Simulation summary

With r2SCAN+SOC, we obtain for MgZr4N5 (Immm) (+1.5% biaxial strain in the (001) plane) a density of electronic states g(E) within roughly 0.2 eV on either side of the Fermi level of 0.248 states/eV per atom, an elastic strain energy of 8.380 meV/atom and an average in-plane stress (tensile positive) of 7.452 GPa.
Calculations on PuSi3 (Pm-3m) with GGA-PBEsol (remark: not the ground state; doubtful) yield a density of electronic states g(E) within roughly 0.2 eV on either side of the Fermi level of 1.563 states/eV per atom.
With GGA-PBEsol, we obtain for Ni3Sb (P63/mmc) a density of electronic states g(E) within roughly 0.2 eV on either side of the Fermi level of 0.777 states/eV per atom.
With HSE, we obtain for Cu3Au-type PtCu₃ (under biaxial strain of -2% in the (110) plane) a density of electronic states g(E) within roughly 0.2 eV on either side of the Fermi level of 0.256 states/eV per atom, an elastic strain energy of 9.275 meV/atom and an average in-plane stress (tensile positive) of -5.822 GPa.